Computed values

Formula	Space group	Case	Method	Remark	Specific surface energy [J m⁻²]
(401) CrAlP2O2N4 surface	No. 8	-	r2SCAN	-	1.76
ZrTe	P-6m2	(21-31) surface	r2SCAN+rVV10	-	1.19
Hf3Ti2Nb5O15N5	P21	(201) surface	r2SCAN	-	1.42
Ir2Sb3	P63/mmc	(21-30) surface	PBEsol	-	0.81
(20-1) MoZr5 surface	No. 12	-	r2SCAN	-	1.78
(001) zinc diselenite surface	No. 60	-	r2SCAN+rVV10	-	0.42
(110) RhAlBeSe4 surface	No. 74	-	r2SCAN	may be polar	0.65
(10-13) Ga2SeS surface	No. 186	-	r2SCAN+rVV10	may be polar	0.83
(010) IrSr3 surface	No. 63	-	r2SCAN+rVV10	-	0.37
(001) TcNb9Hf2 surface	No. 25	-	r2SCAN	-	2.20
(110) BiLa3Se3 surface	No. 221	-	r2SCAN+rVV10	-	0.52
(010) NbBiCa2O6 surface	No. 14	-	r2SCAN	-	0.77
(01-12) B8AsP surface	No. 160	-	r2SCAN+rVV10	may be polar	2.59
(041) TiMg2B6 surface	No. 55	-	r2SCAN	-	2.07
(110) Cd3MgTe4 surface	No. 215	-	r2SCAN+rVV10	-	0.40
(102) Bi2YLi surface	No. 129	-	r2SCAN	-	0.59
BaMg3Zn2	P6/mmm	(30-31) surface	r2SCAN	-	0.71
(331) Cd3MgSe4 surface	No. 215	-	r2SCAN	-	0.53
(221) MoLu2O6 surface	No. 15	-	r2SCAN+U	-	0.95
(20-1) HfTeS surface	No. 10	-	r2SCAN+rVV10	-	0.15
(221) Mg4P6N12Te surface	No. 217	-	r2SCAN	may be polar	2.16
(001) BiGa3InNa3KSb15 surface	No. 6	-	r2SCAN+rVV10	may be polar	0.53
Ta4NbRe3	P4/mmm	(111) surface	PBEsol	-	3.43
Tl4PdI6	P4/mnc	(101) surface	r2SCAN+rVV10	-	0.20